Q: What does r²SCAN give for an O atom (bonded to 1 In, 1 Ga and 1 Zn; 3.65 Å from the defect) at an O vacancy holding two H (charge 0; as two H on metals; the missing O was bonded to 2 In, 1 Ga and 1 Zn; nearest metals Ga at 1.8 Å, In at 2.2 Å, In at 2.3 Å, Zn at 2.3 Å and In at 3.6 Å) in amorphous InGaZnO4 cooled from the melt at 270 K/ps (remark: not checked against measurements; a learned potential made the glass; with the core hole its sign may differ)?
A: The O 1s binding energy shift in the initial-state approximation, relative to the O mean in the pristine film is -0.51 eV and the defect-induced initial-state shift in the O 1s binding energy of the same atom is -0.17 eV.